hcp Al [P63/mmc], (10-10) surface, 19.7 Å film / CHGNet 0.3.0 (machine-learned potential) / specific surface energy 0.42 J m⁻²; vs measured: Al (fcc, Fm-3m): mean surface energy 1.14 J/m²
Sn2SSe3 [#156], V_Se^{0} (site 1 of 3), relative to the pure elements, supercell of 24 atoms / revPBE+D3(BJ) (remark: doubtful: it includes the strain energy of another functional's geometry) / E_f 1.59 eV
2H-SiC [P63mc], (11-20) surface, 7.7 Å film, hydrogen-capped / DFT-r2SCAN / calculated lowest direct bandgap 3.460 eV; vs measured: bulk SiC (3C, F-43m): smallest direct gap 6.0 eV (298 K)
NiPt(10-10) surface [#166], 3.9 Å thick layer / DFT-PBEsol / average nearest-neighbor distance 2.473 Å / separation of the film's two opposite outermost atomic planes 2.813 Å / closest atom–atom distance 2.378 Å
Ti2CN [#166], V_C^{0}, 28-atom host supercell / DFT-PBEsol / near-Fermi-level density of states (DOS, window half-width ≈ 0.4 eV) 0.316 states/eV per atom
CoTi, thin (110)-oriented layer, approx. thickness 8 Å, Ga instead of the outermost Ti / DFT-PBEsol / net magnetization 0.12 μB/atom
Y2PtZn [#123], V_Zn^{0}, relative to the pure elements, supercell of 32 atoms / MACE-MPA-0 (machine-learned potential) / E_f 1.18 eV
InGaAl2P4 [P-4m2], Bi substituting for P (next to 2 Al and 2 Ga), 25% Bi / WC / calculated HOMO-LUMO energy gap ΔE_HL 0.109 eV
RuIr [P-6m2], (11-20) surface, 9.6 Å film / DFT-PBEsol / work function Φ 4.87 eV
CoNiAg2Cu4 [#6] / DFT-r2SCAN / calculated band-gap energy 0.00 eV
GeSiO4(110) surface [#20], 14.9 Å thick layer / rSCAN (remark: doubtful: it includes the strain energy of another functional's geometry) / specific surface energy 1.13 J m⁻²
h-ZrRuP(10-10) surface [#189], 22.2 Å thick layer / DFT-PBEsol / specific surface energy 2.59 J m⁻²
WSeTe [#58], 2D sheet, 1-layer / rev-vdW-DF2 / EA 3.65 eV
NiCuAl2 [#8] / DFT-r2SCAN / near-Fermi-level density of states (DOS, window half-width ≈ 0.2 eV) 0.227 states/eV per atom / Fermi-surface average of v_F 8.524 10⁵ m/s
Sb4SeTe5 [#10], 2D sheet, 2-layer stack / PET-OMat-S+D3(BJ) (machine-learned potential) / cleaving energy 0.40 J m⁻²
alpha-LiBi(110) surface, 11.8 Å thick layer / WC (remark: doubtful) / near-Fermi-level density of states (DOS, window half-width ≈ 0.2 eV) 0.346 states/eV per atom